Calculated properties

amorphous HfO2 with 6.7 OH per nm², tris(methylcyclopentadienyl)yttrium adsorbed on a full inhibitor layer of (dimethylamino)trimethylsilane (bound by SiMe3(NMe2) + H* → SiC3H9* + C2H7N; 2.5 per nm²), 1.19 nm² cell by transition-state theory on r²SCAN+rVV10 (remark: not checked against measurements; one patch of a glass that a learned potential made; with estimated vibrations) => Arrhenius activation energy E<sub>a</sub>,des for desorption of the intact molecule, T = 250 °C 0.78 eV, log10(A<sub>des</sub> / s⁻¹) for molecular desorption at 250 °C 18.2, log10 of the first-order rate constant for molecular desorption in s⁻¹ at 150 °C 8.9, log10 of the first-order rate constant for molecular desorption in s⁻¹ at 250 °C 10.7, log10 of the first-order rate constant for molecular desorption in s⁻¹ at 350 °C 11.9
α-cristobalite SiO2(101) with 4.9 OCH3 per nm², MoOCl4 adsorbed, 1.63 nm² cell by transition-state theory on r²SCAN+rVV10 (remark: not checked against measurements) => Arrhenius activation energy E<sub>a</sub>,des for desorption of the intact molecule, T = 250 °C 0.62 eV, log10(A<sub>des</sub> / s⁻¹) for molecular desorption at 250 °C 17.3, log10 of the first-order rate constant for molecular desorption in s⁻¹ at 150 °C 10.0, log10 of the first-order rate constant for molecular desorption in s⁻¹ at 250 °C 11.4, log10 of the first-order rate constant for molecular desorption in s⁻¹ at 350 °C 12.3, log10 of the first-order rate constant for molecular desorption in s⁻¹ at 450 °C 13.0
bare Ru(10-10) slab, MoCl5 adsorbed on a full inhibitor layer of aniline (bound by aniline → C6H6N* + ½ H2; 3.3 per nm²), supercell area of 0.92 nm² by transition-state theory on optB88-vdW//r²SCAN+rVV10 (remark: not checked against measurements; each molecule is taken to wait as the bound ion; its electronic state is in doubt; r2SCAN+rVV10's magnetism here may be an artefact; the adsorbed precursor is ionized, so this holds only at about one per cell; with estimated vibrations) => Arrhenius activation energy E<sub>a</sub>,des for desorption of the intact molecule, T = 400 °C 1.70 eV, log10 of the first-order rate constant for molecular desorption in s⁻¹ at 250 °C 0.4, log10 of the first-order rate constant for molecular desorption in s⁻¹ at 400 °C 4.1, log10 of the first-order rate constant for molecular desorption in s⁻¹ at 550 °C 6.4
bare W(110), Mo(CO)6 adsorbed on a full inhibitor layer of trimethoxy(phenyl)silane (bound by SiPh(OMe)3 → SiC9H13O3* + ½ H2; 1.3 per nm²), less one molecule per cell,, 1.48 nm² cell by transition-state theory on optB88-vdW//r²SCAN+rVV10 (remark: not checked against measurements; the adsorbed molecule has taken so much charge that it has all but reacted; with estimated vibrations) => Arrhenius activation energy E<sub>a</sub>,des for desorption of the intact molecule, T = 250 °C 4.34 eV, log10 of the first-order rate constant for molecular desorption in s⁻¹ at 150 °C -32.2, log10 of the first-order rate constant for molecular desorption in s⁻¹ at 250 °C -22.3, log10 of the first-order rate constant for molecular desorption in s⁻¹ at 350 °C -15.6
bare TiN(100), RuO4 adsorbed on a full inhibitor layer of methanesulfonic acid (bound by MeSO3H → CH3SO3* + ½ H2; 5.6 per nm²), 1.78 nm² cell by transition-state theory on r²SCAN+rVV10 (remark: not checked against measurements; its electronic state is in doubt; the adsorbed precursor is ionized, so this holds only at about one per cell; with estimated vibrations) => Arrhenius activation energy E<sub>a</sub>,des for desorption of the intact molecule, T = 250 °C 0.63 eV, log10(A<sub>des</sub> / s⁻¹) for molecular desorption at 250 °C 15.4, log10 of the first-order rate constant for molecular desorption in s⁻¹ at 150 °C 7.9, log10 of the first-order rate constant for molecular desorption in s⁻¹ at 250 °C 9.3, log10 of the first-order rate constant for molecular desorption in s⁻¹ at 350 °C 10.3
bare Cu(111) slab, HfCl4 adsorbed on a full inhibitor layer of 1,2-ethanedithiol (bound by ethanedithiol → C2H5S2* + ½ H2; 6.1 per nm²), less one molecule per cell,, supercell area of 1.48 nm² by transition-state theory on optB88-vdW//r²SCAN+rVV10 (remark: not checked against measurements; the reference layer relaxed to a lower form; with estimated vibrations) => Arrhenius activation energy E<sub>a</sub>,des for desorption of the intact molecule, T = 250 °C 1.20 eV, log10 of the first-order rate constant for molecular desorption in s⁻¹ at 150 °C 2.5, log10 of the first-order rate constant for molecular desorption in s⁻¹ at 250 °C 5.2, log10 of the first-order rate constant for molecular desorption in s⁻¹ at 350 °C 7.1